DFT results

Task: estimate the rVV10 result for a two-dimensional crystal of orthorhombic CrSeBr in Pmmn, orthorhombic (number of layers: 1).
Answer: highest spin moment of any atom 2.960 μB, MCA energy (positive for easy-axis anisotropy) -0.032 meV per atom, MAE per unit area of the film (positive for easy axis) -0.169 mJ/m² and local orbital moment on the most magnetic species 0.001 μB

Task: estimate the optPBE-vdW result for rhombohedral Gd4Ba3O9 in R3, rhombohedral.
Answer: highest spin moment of any atom 6.769 μB

Q: What does HISS give for substitutional Re on the W site (Re_W) in monoclinic WZnO4 (1 out of 4) (remark: doubtful: differences from other cells or methods may come from unequal k-meshes, smearings or other settings)?
A: The highest spin moment of any atom is 0.494 μB.

Experiment gives VRbBr3 (P63/mmc) an ordered moment of 1.53 μB (for V, neutron diffraction).
Q: What does PBEsol give for hexagonal VRbBr3 in P6_3/mmc, hexagonal?
A: The highest spin moment of any atom is 2.476 μB.

Q: What does r2SCAN+D4 give for a neutral As vacancy (site 2 of 3) in GaAl6P4As3 in R3m (42-atom cell)?
A: The highest spin moment of any atom is 0.113 μB.

Q: What does PBEsol give for the (11-20) surface of SrNiTeO6 in P312 (5.0 Å film)?
A: The highest spin moment of any atom is 0.903 μB.

Task: estimate the r2SCAN+D3(BJ) result for monoclinic TiYSi2O7 in C2, monoclinic.
Answer: highest spin moment of any atom 0.769 μB

Q: What does r2SCAN+SOC give for substitutional Lu on the Ba site (Lu_Ba) in scheelite-type WBaO4 (1 out of 4)?
A: The highest spin moment of any atom is 0.416 μB and the magnitude of the largest atomic orbital magnetic moment is 0.011 μB.

Task: estimate the r2SCAN+rVV10 result for the monoclinic MnNaRb2O4 (010) surface in P2_1/m, monoclinic (5.9 Å thick film).
Answer: highest spin moment of any atom 1.531 μB

Q: What does N12 give for triclinic Te6Se17IO6 in P1, triclinic (remark: doubtful: the moment doesn't fit the electron count, so bands are partly filled on this k-mesh)?
A: The highest spin moment of any atom is 0.199 μB.

Q: What does PBEsol give for substitutional P on the O site (P_O) (2-fold site) in rhombohedral Ba3As2O8 in R-3m, rhombohedral (1 out of 16) (remark: doubtful: differences from other cells or methods may come from unequal k-meshes, smearings or other settings)?
A: The highest spin moment of any atom is 0.334 μB.

Task: estimate the PBEsol result for the rhombohedral CrCsTe2 (11-20) surface in R-3m, rhombohedral (6.2 Å thick film).
Answer: highest spin moment of any atom 3.280 μB

Q: What does r2SCAN+rVV10 give for substitutional N on the O site (N_O) (next to 1 Co, 1 Cu and 2 Ni) in orthorhombic NiCoCuO4 in Imma, orthorhombic (1 out of 16) (remark: doubtful: the cells may be in different spin or electronic states, so their differences needn't come from the stated change)?
A: The highest spin moment of any atom is 0.725 μB.

Task: estimate the PBEsol result for trigonal CoRuSrO6 in P312, trigonal.
Answer: highest spin moment of any atom 0.614 μB

Q: What does HISS give for orthorhombic Ni3Pd3Co in Imm2, orthorhombic?
A: The highest spin moment of any atom is 2.431 μB.

Q: What does r²SCAN give for a neutral interstitial H atom (H_i) in natisite-type TiNa2GeO5 (36-atom simulation cell) (remark: doubtful: differences from other cells or methods may come from unequal k-meshes, smearings or other settings)?
A: The highest spin moment of any atom is 0.648 μB.

Task: estimate the r²SCAN result for substitutional P on the O site (P_O) in orthorhombic RbCs2OCl in Cmcm, orthorhombic (1 out of 6) (remark: doubtful).
Answer: highest spin moment of any atom 0.737 μB

Q: What does GAM give for tetragonal NiRb3O2 in P4_12_12, tetragonal?
A: The highest spin moment of any atom is 0.797 μB.

Task: estimate the r²SCAN result for the rhombohedral CuFeO3 (0001) surface in R-3, rhombohedral (9.1 Å thick film) (remark: not the ground state).
Answer: highest spin moment of any atom 1.986 μB

Q: What does r²SCAN give for substitutional Cr on the Ni site (Cr_Ni) in tetragonal NiLaO2 in P4/mmm, tetragonal (1 out of 8) (remark: doubtful: differences from other cells or methods may come from unequal k-meshes, smearings or other settings)?
A: The highest spin moment of any atom is 2.735 μB.

Q: What does HSE06+D3(BJ) give for triclinic OsRuK2O2Cl8 in P-1, triclinic?
A: The highest spin moment of any atom is 1.502 μB.

Q: What does r²SCAN give for the (11-20) surface of ZnReF6 in R-3 (12.9 Å film)?
A: The highest spin moment of any atom is 1.772 μB.

Task: estimate the HLE16 result for GdCuO2 in R-3m.
Answer: highest spin moment of any atom 6.610 μB

Task: estimate the r2SCAN0 result for tetragonal Sn4MnTe5 in I4, tetragonal.
Answer: highest spin moment of any atom 4.572 μB